| Crystal | Symmetry | System | measured | Method | Remark | Result |
|---|---|---|---|---|---|---|
| F occupying the oxygen site in a-Ga<sub>2</sub>O<sub>3</sub> | - | Fermi level at E<sub>c</sub>, μ referenced to ½E[F<sub>2</sub>] and ½E[O<sub>2</sub>] | - | r2SCAN meta-GGA | a learned potential made the glass; not checked against measurements | formation energy standard deviation among defect sites, charge +1 0.39 eV; formation energy standard deviation among defect sites, charge -1 0.35 eV |
| a-Ta<sub>2</sub>O<sub>5</sub> slab with 4.7 surface OH per nm² | - | MoO2Cl2 adsorbed on a full inhibitor layer of acetic acid (bound by AcOH + OH* → C2H3O2* + H2O; 3.9 per nm²), slab cell with a surface area of 1.27 nm² | - | r2SCAN+rVV10 | one patch of a glass that a learned potential made; the slab has a lower form | d(Mo_mol···O_inh), shortest 2.14 Å; Mo height of the precursor above the pristine layer's top heavy atom -1.0 Å; net QTAIM (Bader) charge of the adsorbed species -0.15 e |
| amorphous In-Zn oxide (In:Zn = 1:3) | - | In atom (neighbours O at 2.15, 2.20, 2.23, 2.31, 2.31 and 2.42 Å; nearest metal Zn at 2.99 Å; 2.22 Å from the defect) at an O vacancy (charge +1; the missing O was bonded to 1 In and 3 Zn; nearest metals Zn at 1.9 Å, Zn at 2.0 Å, Zn at 2.1 Å, In at 2.2 Å and Zn at 3.1 Å) | - | LAK on r2SCAN geometries | not checked against measurements; a learned potential made the glass; it may ionize in a larger cell; the isotropic part lacks core polarization; this form is never the stable one in HSE06 | isotropic hyperfine parameter a for In-115 211 MHz; smallest-magnitude principal value of the ¹¹⁵In hyperfine tensor 194 MHz; intermediate-magnitude principal value of the ¹¹⁵In hyperfine tensor 194 MHz; principal ¹¹⁵In hyperfine coupling constant of greatest magnitude 245 MHz |
| gaseous zirconium tetrafluoride (ZrF4) | - | Zr atom (bonded to 4 F), free molecule | - | r2SCAN on r2SCAN+rVV10 geometries | - | Bader effective charge of zirconium in the ground state 2.73 e; final-state partial charge on Zr from Bader analysis, including the charge of the core hole 2.93 e |
| diamond cubic elemental silicon | Fd-3m, no. 227 | Co<sub>Si</sub> center, uncharged, spin moment 1 μ<sub>B</sub> per defect, 1e20 defects per cm³ | - | r2SCAN + T-matrix and Boltzmann transport | this method missed its lab check; leaves out scattering by the defect's spin or reorientation; rough, as its electronic state depends on the k-points | avg. phonon-defect relaxation rate 1/τ<sub>def</sub> (f = 1 THz) 9.5 ns⁻¹; avg. phonon-defect relaxation rate 1/τ<sub>def</sub> (f = 1.5 THz) 290 ns⁻¹; avg. phonon-defect relaxation rate 1/τ<sub>def</sub> (f = 2 THz) 430 ns⁻¹; avg. phonon-defect relaxation rate 1/τ<sub>def</sub> (f = 3 THz) 100 ns⁻¹; avg. phonon-defect relaxation rate 1/τ<sub>def</sub> (f = 4 THz) 140 ns⁻¹; avg. phonon-defect relaxation rate 1/τ<sub>def</sub> (f = 6 THz) 120 ns⁻¹ |
| monoclinic HfO2 | P21/c | Te on O's site, on the O site with 3 Hf neighbours at a mean 2.08 Å, net spin 0 μB at charge 0 and 1 μB at charge -1 | - | HISS | such values missed their lab check | energy released on relaxing charge state 0 from the equilibrium geometry of charge state -1 to its own 1.04 eV; S<sub>HR</sub> in charge state 0, from the geometry of charge state -1 29; effective harmonic phonon energy of the q = 0 potential energy curve in the 0/-1 configuration coordinate diagram 30 meV; effective harmonic phonon energy of the q = -1 potential energy curve in the 0/-1 configuration coordinate diagram 27 meV |
| an isolated pair of neutral H and Fe atoms | - | lowest electronic state found, spin-unrestricted | - | scalar-relativistic r2SCAN | - | ⟨S²⟩ at 0.25 Å 3.75; ⟨S²⟩ at 0.3 Å 3.75; ⟨S²⟩ at 0.35 Å 3.75; ⟨S²⟩ at 0.4 Å 3.75; ⟨S²⟩ at 0.45 Å 3.76; ⟨S²⟩ at 0.5 Å 3.76 |
| gas-phase unimolecular decomposition of the Hf(GeH<sub>3</sub>)Cl<sub>3</sub> cation to Hf(GeH<sub>3</sub>)Cl<sub>2</sub> + Cl⁺ | - | - | - | ωB97M-V//ωB97X-D3(BJ) | not checked against measurements | E<sub>diss</sub> at 0 K 9.42 eV |
| near-interface N dangling bond back-bonded to three Ga for SiO<sub>2</sub> on polar Al<sub>0.25</sub>Ga<sub>0.75</sub>N faces | - | 0.9 Å into the Al0.25Ga0.75N from interface 2, the N face, (000-1), of Al0.25Ga0.75N against SiO2, total charge +1, reaction: N-H + H on an anion → bare N + H2 | - | r2SCAN + transition-state theory with a kT/h prefactor | one path at one site in one model; a lower spin state wasn't relaxed; not checked against measurements | base-10 logarithm of the zero-point-corrected forward rate in s⁻¹ at 125 °C -55.2; base-10 logarithm of the zero-point-corrected forward rate in s⁻¹ at 400 °C -27.1 |
| the gas-phase ion-pair formation e⁻ + TiCl(NMe2) → Ti(NMe2)⁺ + Cl⁻ + e⁻ | - | - | - | CCSD(T)//ωB97X-D3(BJ) | not checked against measurements | thermodynamic energy threshold E<sub>thr</sub> at 0 K 7.63 eV |
| hexagonal lanthanum sesquioxide | P-3m1, no. 164 | Fe<sub>La</sub> center, most stable configuration of each charge state | - | DD-r2SCAN | not checked against measurements | V<sub>rel</sub> (q = +2, E<sub>F</sub> = VBM) -1.1 Å³; charge-state +2 relaxation volume, Fermi level pinned to the conduction band edge -0.1 Å³ |
| ZnInGaO4 | R3m | Sb on In's site, ordered model, charge +2, no free-carrier scattering, 1e20 defects/cm³ | - | PBEsol (partly with r2SCAN force constants) + T-matrix and Boltzmann transport | the same calculation in r2SCAN missed its lab check on dopants that give free carriers; the defect's scattering is probably a little low; the real, disordered material conducts heat much less well | avg. phonon-defect relaxation rate 1/τ<sub>def</sub> (f = 0.5 THz) 0.012 ns⁻¹; avg. phonon-defect relaxation rate 1/τ<sub>def</sub> (f = 1 THz) 0.16 ns⁻¹; avg. phonon-defect relaxation rate 1/τ<sub>def</sub> (f = 1.5 THz) 0.75 ns⁻¹; avg. phonon-defect relaxation rate 1/τ<sub>def</sub> (f = 2 THz) 3.2 ns⁻¹; avg. phonon-defect relaxation rate 1/τ<sub>def</sub> (f = 3 THz) 33 ns⁻¹; avg. phonon-defect relaxation rate 1/τ<sub>def</sub> (f = 4 THz) 67 ns⁻¹ |
| splitting of adsorbed MoO(OH) into adsorbed MoO<sub>2</sub> and one hydrogen adatom on the silicon-terminated (10-11) plane of hexagonal MoSi<sub>2</sub> | - | - | - | harmonic transition-state theory on RPBE//rev-vdW-DF2 | - | log10(k<sub>f</sub>/s⁻¹) at 200 °C 7.1; log10(k<sub>f</sub>/s⁻¹) at 300 °C 8.1; log10(k<sub>f</sub>/s⁻¹) at 400 °C 8.9; log10 of the reverse rate coefficient in s⁻¹ per surface site at 300 °C, for unit coverages of the reacting species 4.6 |
| an isolated pair of neutral Se and Ag atoms | - | lowest electronic state found, relative to the separate atoms | - | scalar-relativistic MP2 | not checked against measurements | pair interaction energy at an interatomic distance of 1 Å 177.3 eV; pair interaction energy at an interatomic distance of 1.1 Å 109.1 eV; pair interaction energy at an interatomic distance of 1.2 Å 67.58 eV; pair interaction energy at an interatomic distance of 1.3 Å 41.96 eV; pair interaction energy at an interatomic distance of 1.4 Å 25.86 eV; pair interaction energy at an interatomic distance of 1.5 Å 15.56 eV |
| bond scission of adsorbed CH<sub>2</sub>OH that gives CHOH* and H* on molybdenum (111) | - | - | - | optB88-vdW//rev-vdW-DF2 | the same calculation in rev-vdW-DF2 missed its lab check | E<sub>a</sub> from the adsorbed reactant 0.69 eV |
| zirconium disilicide | Cmcm, no. 63 | (111) slab, outer planes as cut: Si/Zr/Zr/Si at depths of 0.0/0.1/0.9/1.0 Å, axes: 3.7 × 14.8 × 3.7 Å | ZrSi2 (Cmcm): work function 3.9 eV (approximate mid-value of reported values) | RPBE//rev-vdW-DF2 | not checked against measurements | vacuum work function 3.77 eV |
| 4H-carborundum | - | Rh<sub>i</sub> center, N↑ − N↓ equivalent to 1 μB at q = +2 and 2 μB at q = +1 | - | HSE06 + one-dimensional multiphonon theory | the spin is unsure; the carrier changes its orbital on the way; from an extrapolated curve; such values missed their lab check badly, and real capture can be far faster | hole capture cross section by direct multiphonon emission at 300 K for the defect in charge state +1 8.8e-20 cm²; hole capture cross section by direct multiphonon emission at 150 K for the defect in charge state +1 8e-21 cm²; hole capture cross section by direct multiphonon emission at 450 K for the defect in charge state +1 3.8e-19 cm²; hole trapping coefficient at 300 K via direct multiphonon emission, trap charge state +1 prior to capture 8e-13 cm³/s; local Arrhenius activation energy of the cross-section for capturing a hole at charge +1, near 300 K 0.09 eV |
| [AuCl(H<sub>2</sub>O)](aq) | - | S = 0 state in a linear coordination environment | - | ωB97M-V/SMD//B3LYP-D4 with no outer waters | - | IAO partial charge of Au 0.47 e; IAO-derived charge of ligand Cl -0.64 e; IAO charge on the water ligand 0.17 e; q<sub>IAO</sub>(most positive H) 0.450 e |
| exchange reaction Ir(acac)(CO)<sub>2</sub> (g) + SiH<sub>2</sub>Cl<sub>2</sub> (g) → IrH(CO)<sub>2</sub> (g) + SiHCl<sub>2</sub>OC(CH<sub>3</sub>)(CHC(CH<sub>3</sub>)(O)) (g) | - | acac: acetylacetonate | - | r2SCAN-D4//ωB97X-D3(BJ) | not checked against measurements; the saddle lies below the separated products | singlet TS enthalpy relative to isolated reactants (T = 298 K) 89.3 kJ mol⁻¹ |
| amorphous Si<sub>2</sub>N<sub>2</sub>O at surface coverages of 1.7 nm⁻² for NH<sub>2</sub>, 3.4 nm⁻² for OH and 3.4 nm⁻² for NH | - | band of the antisymmetric Si-N stretch of NH bonded to two Si (mixed with the Si-O stretch of OH bonded to Si; 2 modes per cell), A<sub>cell</sub> = 1.2 nm² | - | r2SCAN+rVV10 | one small patch, and a learned potential made the glass | average bond length for the stretching mode 1.713 Å; Cartesian IFC between the bonded atoms in the bond direction 20.1 eV/Å²; share of the assigned vibration in the band 34 % |
| free-standing α-Al<sub>2</sub>O<sub>3</sub>(11-20) slab (corundum, R-3c) with 6 cation layers | - | top and bottom surfaces each with 1 additional O bonded as peroxide per 36 Å² in-plane cell, indices in the 4.8 × 4.8 × 13.0 Å basis | - | r2SCAN+rVV10 | not checked against measurements | diagonal component of the surface stress tensor along the 5.12 Å cell edge (tension positive) 0.37 N/m; surface stress τ transverse to the 5.12 Å unit-cell edge (τ > 0 tensile) 5.18 N/m; shear surface stress along the 5.12 Å cell edge (absolute value) 0.21 N/m |
| P in place of one Ni atom 3.8 Å below the Ni-terminated δ-Ni2Si(100) surface | - | axes b < a < c, P relaxes off the site | - | RPBE on rescaled rev-vdW-DF2 geometries | the same calculation in rev-vdW-DF2 missed its lab check on pure metals; the clean slab may be magnetic | P_Ni defect formation energy with chemical potentials from gas-phase PH<sub>3</sub> minus 3/2 H<sub>2</sub> for P and the ferromagnetic elemental solid for Ni 1.07 eV |
| AlN(0001) surface terminated by NH<sub>2</sub> on three quarters of the top Al and by NH<sub>3</sub> on the remaining quarter | - | tetrakis(tert-butoxo)hafnium adsorbed, 10 Pa gas pressure, 1.00 nm² cell | - | transition-state theory on r2SCAN+rVV10 | not checked against measurements; crowded by its periodic images; the polar slab has an unscreened field | log10 of the equilibrium fractional coverage by the intact molecule at 250 °C, ignoring reactions -5.3 |
| amorphous In-Ga-Zn oxide (In:Ga:Zn = 3:2:1) | - | O atom (bonded to 3 Ga; 3.71 Å from the defect) at an O vacancy (charge +2; the missing O was bonded to 4 In; nearest metals In at 2.4 Å, In at 2.6 Å, In at 2.6 Å, In at 2.7 Å and Ga at 3.8 Å) | - | HSE06 on r2SCAN geometries | such values missed their lab check; a learned potential made the glass | ¹⁷O NMR quadrupolar coupling parameter C_Q 5.78 MHz |
| clean Pt(111) | - | Si atom (in C3H9Si; bonded to 3 C, and to Pt of the surface) of the adsorbed product of the step SiMe3(NMe2) → SiMe3* + NMe2*, 0.94 nm⁻² coverage | - | r2SCAN ΔSCF on r2SCAN+rVV10 geometries | not checked against measurements; the program warned about the relaxation's electronic state; the product may have lower forms | core-level Si 2p3/2 binding-energy shift (relative to Si bonded to N and 3 C in gaseous SiMe3(NMe2), after adding the adsorbate-free surface's work function) -0.89 eV; initial-state part of the Si 2p3/2 shift (relative to Si bonded to N and 3 C in gaseous SiMe3(NMe2), after adding the adsorbate-free surface's work function) 1.54 eV; final-state (screening) part of the Si 2p3/2 shift (relative to Si bonded to N and 3 C in gaseous SiMe3(NMe2), after adding the adsorbate-free surface's work function) -2.43 eV |
| formation of SiF<sub>3</sub>(OP(O)(OH)<sub>2</sub>) and B(OH)<sub>3</sub> from SiF<sub>3</sub>(OB(OH)<sub>2</sub>) and H<sub>3</sub>PO<sub>4</sub> in water | - | un-ionized molecules at 1 M in pure water, without explicit solvation | - | ωB97M-V/SMD//B3LYP-D4 | checked against only a few measurements | reaction Gibbs energy Δ<sub>r</sub>G at 25 °C 9.8 kJ mol⁻¹; reaction electronic energy 9.3 kJ mol⁻¹ |
| orthorhombic Hf<sub>0.5</sub>Zr<sub>0.5</sub>O<sub>2</sub> capacitor with TiN(111) electrodes and an excess of 5.6 oxygen atoms per nm² | - | interstitial H (2.2 Å into the orthorhombic Hf0.5Zr0.5O2 from the electrode's outer plane that the polarization points away from; nearest its centre are H at 0.0 Å, Zr at 1.9 Å and Zr at 2.1 Å) in a stack | - | PBEsol on r2SCAN geometries | atoms' shifts narrowly missed their lab check; one small model of the interface; the oxide has a head-to-head domain wall | change in Zr 3d binding energy on introducing the defect (initial-state model, single atom, higher in value of 2 kinds of site 3.5 Å from the defect centre) -0.03 eV; initial-state Ti 2p binding energy shift due to the defect, for a single atom 3.6 Å from the defect centre 0.01 eV; initial-state O 1s binding energy shift due to the defect, for a single atom 3.6 Å from the defect centre -0.14 eV |
| clean W(110) | - | tetrakis(dimethylamido)molybdenum adsorbed on a full inhibitor layer of aniline (bound by aniline → C6H6N* + ½ H2; 2.0 per nm²), slab cell with a surface area of 1.48 nm² | - | transition-state theory on rev-vdW-DF2//r2SCAN+rVV10 | not checked against measurements; with estimated vibrations | Arrhenius desorption activation energy of the intact molecule at 250 °C 0.71 eV; log10 of the first-order rate constant for molecular desorption in s⁻¹ at 150 °C 10.1; log10 of the first-order rate constant for molecular desorption in s⁻¹ at 250 °C 11.8; log10 of the first-order rate constant for molecular desorption in s⁻¹ at 350 °C 12.9 |
| SiH(NMe2)3 adsorbed on Ir(111), with a quarter layer of O in fcc hollows (2×2) | - | undissociated, 0.98 molecules/nm² | - | r2SCAN+rVV10 | at best metastable, as a reacted form is lower in r2SCAN+rVV10 | energy cost of deforming the surface to its adsorbed geometry 0.11 eV; adsorbate distortion energy 0.51 eV; interaction energy between the deformed adsorbate and the deformed surface -2.71 eV; change in nonlocal dispersion energy on adsorption -0.91 eV |
| cubic diamond (carbon) | - | Se<sub>C</sub> center, most stable configuration of each charge state | - | DD-r2SCAN | - | min eig(P<sub>ij</sub>), elastic dipole tensor, q = +1, E<sub>F</sub> − E<sub>VBM</sub> = 0 (positive for expansion) 22.8 eV; median eigenvalue of P<sub>ij</sub> for q = +1 and E<sub>F</sub> = E<sub>v</sub> (positive = lattice expansion) 41.7 eV; most positive principal value of the elastic dipole tensor for charge state +1, Fermi level pinned at the VBM (positive for an expansive defect) 41.7 eV |
| bixbyite In2O3 | Ia-3 | interstitial Cu, charge +1, no free-carrier scattering, 1e20 defects/cm³ | - | r2SCAN + T-matrix and Boltzmann transport | this method missed its lab check on dopants that give free carriers; the defect's scattering is probably a little low; rough, as an atom is too loosely held to be harmonic | LTC at 300 K with a 20 nm boundary MFP 3.15 W/(m K); LTC at 300 K with a 100 nm boundary MFP 4.35 W/(m K); LTC at 300 K with a 1000 nm boundary MFP 5.91 W/(m K) |
| α-cristobalite SiO<sub>2</sub>(101) terminated by 4.9 non-geminal single silanol groups per nm² | - | reaction O-Zr(NMe2)3* + H2O + H2O → O-Zr(NMe2)2(OH)* + HNMe2 + H2O (co-reactant's ligand exchange; following O-H* + Zr(NMe2)4 → O-Zr(NMe2)3* + HNMe2; the grafted Zr is bonded to one O and one OH of the surface), lateral cell area of 1.63 nm² | - | transition-state theory on ωB97M-V//r2SCAN+rVV10 | r2SCAN+rVV10 missed its lab check on barriers; a barrierless path may exist; the products lie above the transition state | log₁₀ of the first-order rate constant for reaction from the adsorbed state, in s⁻¹, at 100 °C 9.3; log₁₀ of the first-order rate constant for reaction from the adsorbed state, in s⁻¹, at 200 °C 9.9; log₁₀ of the first-order rate constant for reaction from the adsorbed state, in s⁻¹, at 300 °C 10.3; log₁₀ of the first-order rate constant for reaction from the adsorbed state, in s⁻¹, at 400 °C 10.6 |